Computed values

r2SCAN+rVV10 predicts that a surface O atom (bonded to H and Zn, and to C of the adsorbate; donating an H bond to O; 0.6 Å above the adsorbate-free surface's top heavy atom) beside intact adsorbed HCOOH on hydroxylated wurtzite ZnO(0001), with 5.6 bridging OH per nm² (coverage 0.92 per nm²) (remark: the slab has an unscreened polarization field; at best metastable, as a reacted form is lower; a bond of the surface opens) has a r(O-H) of 1.00 Å, a r(O-Zn) of 2.06 Å, a length of the O-C bond to the adsorbed species of 1.48 Å and a H···acceptor distance of the hydrogen bond donated to O of 1.69 Å. r2SCAN+rVV10 gives an O atom (in a molecule with no bond to the surface; bonded to H and C; accepting an H bond from O, donating an H bond to O) of intact adsorbed 2,2,6,6-tetramethyl-3,5-heptanedione (enol) on hydroxylated α-Al₂O₃(0001) (15.3 bridging OH/nm²) (adsorption density 0.73 nm⁻²) a r(O-H) of 1.01 Å, a r(O-C) of 1.32 Å, a H···A distance as acceptor A in O–H···A of 2.12 Å, a H···acceptor distance of the hydrogen bond donated to O of 1.62 Å and a perpendicular height above the outermost heavy atom of the adsorbate-free substrate of 2.6 Å. r2SCAN+rVV10 predicts that an O atom (bonded to H and C, and to Si of the surface) of intact adsorbed EtOH on bare β-Si3N4(10-10) (coverage 0.76 per nm²) (remark: a bond of the surface opens) has a r(O-H) of 0.97 Å, a r(O-C) of 1.51 Å, a bond length between adsorbate O and surface Si of 1.80 Å and a perpendicular height above the outermost heavy atom of the adsorbate-free substrate of 2.0 Å. r2SCAN+rVV10 predicts that a surface O atom (bonded to H and 2 La, and to Zr of the adsorbate; 0.1 Å above the adsorbate-free surface's top heavy atom) beside the adsorbed product of the step O-H* + Zr(NMe2)4 → O-Zr(NMe2)3* + HNMe2 on hydroxylated hexagonal La2O3(0001), with 10.0 OH per nm² (coverage 0.83 per nm²) (remark: one of several forms of this termination; the surface is metastable, as it has a lower form; the product may have lower forms) has a r(O-H) of 0.96 Å, a r(O-La) of 2.57 Å and a length of the O-Zr bond to the adsorbed species of 2.25 Å. r2SCAN+rVV10 predicts that a surface O atom (bonded to H and 2 Hf, and to Ta of the adsorbate; 2.4 Å below the adsorbate-free surface's top heavy atom) beside intact adsorbed TaF5 on amorphous HfO₂ with a surface OH density of 6.7 nm⁻² (adsorption density 0.84 nm⁻²) (remark: one small patch, and a learned potential made the glass) has a r(O-H) of 0.96 Å, a shortest O-Hf bond distance of 2.25 Å, a d_max(O–Hf) of 2.42 Å and a length of the O-Ta bond to the adsorbed species of 2.10 Å.